First-principles data

compound & symmetry & case & theory & remark & result \\
\hline
TiTa$_3$O$_8$ & Immm, No. 71 & - & DFT-r2SCAN & - & energy of formation -2.98 eV/atom \\
PrCd$_3$O$_5$ & Cmcm, No. 63 & - & DFT-r2SCAN & 4f moments left out; the magnetic order is undecided & largest atomic moment 0.22 μB; magnetisation 0.09 T; size of the spin polarisation at Fermi level 80 %; lead of parallel spins over the best other order 3 meV per magnetic atom \\
VTe & P6$_3$/mmc, No. 194 & - & r2SCAN+rVV10 & - & calculated band gap 0.75 eV \\
Hf$_6$MnBi$_2$ & P-62m, No. 189 & - & DFT-r2SCAN & - & largest atomic moment 2.71 μB; magnetisation 0.00 T; size of the spin polarisation at Fermi level 0.00 %; lead of parallel spins over the best other order -33 meV per magnetic atom \\
Ca3TiO5 & P21/c & no spin & DFT-r2SCAN & - & volume 12.9 Å³/atom \\
Pt$_2$ZrSe$_4$ & P6$_3$/mmc, No. 194 & - & r2SCAN+rVV10 & - & density 7.78 g/cm³; energy above competing phases 168 meV/atom; cohesive energy 4.88 eV/atom; states at Fermi level 0.49 per eV per atom \\
Y$_3$TiO$_6$ & P-1, No. 2 & - & r2SCAN+U & - & calculated band gap 1.69 eV \\
FeAuSi2 & P4/mmm & - & DFT-r2SCAN & - & net moment 0.03 μB/atom \\
Na4Ir3O8 & P4132 & - & DFT-r2SCAN & the magnetic order is undecided & largest atomic moment 0.32 μB; magnetisation 0.00 T; lead of parallel spins over the best other order -3 meV per magnetic atom \\
Fr$_2$BiH & I4mm, No. 107 & - & r2SCAN+rVV10 & - & net moment 0.00 μB/atom \\
Hf$_3$V$_8$Cr & P3m1, No. 156 & - & r2SCAN+DMFT at 600 K with a fixed double counting, paramagnetic & - & paramagnet's gap by DMFT 0.0 eV; mass enhancement by DMFT 1.30; instantaneous local moment by DMFT 2.62 μB; lasting local moment by DMFT 1.34 μB \\
Ti$_2$InN MAX phase & - & (10-11) face & DFT-r2SCAN & - & surface energy 1.66 J/m2 \\
CsVF$_3$ & P6$_3$/mmc, No. 194 & - & r2SCAN+U & - & density 4.90 g/cm³; energy above competing phases -21 meV/atom \\
Ag$_3$ZrNbS$_5$ & P3, No. 143 & - & r2SCAN+rVV10 & - & net moment 0.00 μB/atom \\
Sm$_4$EuNi$_3$C & Pmmm, No. 47 & - & DFT-r2SCAN & - & volume 24.1 Å³/atom \\
Tl$_2$SrAs$_2$O$_7$ & C2, No. 5 & - & DFT-HSE06 & - & calculated band gap 4.66 eV \\
Tb3Fe2Si3 & Cmcm & - & DFT-r2SCAN & 4f levels left out & calculated band gap 0.00 eV \\
LiBe$_4$N$_3$ & P2$_1$, No. 4 & - & DFT-r2SCAN & - & net moment 0.00 μB/atom \\
TiW2O7 & P21/c & - & r2SCAN+U+rVV10 & - & volume 11.3 Å³/atom \\
CoRuO$_3$ & P-1, No. 2 & - & r2SCAN+U & - & volume 10.4 Å³/atom \\
Fe$_5$Co$_3$Ni$_2$ & P2/m, No. 10 & (001) face & DFT-r2SCAN & - & surface energy 2.01 J/m2 \\
NiMo2O7 & P-1 & - & r2SCAN+U+rVV10 & - & density 4.17 g/cm³; energy above competing phases 48 meV/atom \\
LiBe2AlO4 & P3m1 & - & DFT-HSE06 & - & calculated band gap 8.98 eV \\
Sc$_2$Au$_3$P$_4$ & P1, No. 1 & - & r2SCAN+rVV10 & - & calculated band gap 0.00 eV \\
RaAc$_2$O$_4$ & Pnma, No. 62 & - & DFT-HSE06 & - & calculated band gap 4.51 eV \\
Sr$_2$CdO$_2$I$_2$ & P2$_1$/c, No. 14 & - & r2SCAN+rVV10 & - & net moment 0.00 μB/atom \\
RuSiO$_6$ & Cm, No. 8 & - & r2SCAN+rVV10 & - & calculated band gap 0.69 eV \\
Ba2TaO5 & P21 & - & DFT-r2SCAN & - & density 6.93 g/cm³; energy above competing phases 32 meV/atom; cohesive energy 6.31 eV/atom \\
Cr4B & P-4m2 & - & DFT-r2SCAN & - & net moment 0.00 μB/atom \\
W$_5$O$_{12}$ & Pbcn, No. 60 & - & r2SCAN+U & - & calculated band gap 2.40 eV \\
RbNdNb2O6 & P-1 & no spin & DFT-r2SCAN & 4f levels left out & calculated band gap 0.00 eV \\
BaLaLiS$_2$Te & Pnma, orthorhombic & - & DFT-r2SCAN & - & density 4.78 g/cm³; energy above competing phases 75 meV/atom; cohesive energy 4.68 eV/atom \\